PBEsol ΔSCF on r2SCAN+rVV10 geometries gives an N atom (bonded to 2 C and Ta; N-C 1.45 Å, N-Ta 2.04 Å) of intact adsorbed Ta(NMe2)5 on fluorinated monoclinic HfO₂(-111) with a surface F density of 18.3 × 10¹⁴ cm⁻² (coverage 0.76 per nm²) (remark: its lab check passed, but had no case like this; the surface is metastable, as it has a lower form; a bond of the surface opens) a BE(N 1s) relative to E_vac of the surface prior to adsorption (single-line experimental calibration) of 405.96 eV.